First-principles data

hydroxylated monoclinic ZrO2(-111), with 4.5 bridging OH per nm², surface Zr atom (bonded to 6 O, and to O of the adsorbate; 1.2 Å below the adsorbate-free surface's top heavy atom) beside intact adsorbed Hf(MeCp)2Me(OMe), coverage 0.75 per nm² / PBEsol ΔSCF on r2SCAN+rVV10 geometries (remark: its lab check passed, but had no case like this; less sure for a transition metal in a compound) / Zr 3d5/2 CLS relative to the substrate component: 0.31 eV